Task: estimate the PBEsol result for orthorhombic PdIrLa$_{2}$ in Amm2.
Answer: E$_{f}$ -0.73 eV atom⁻¹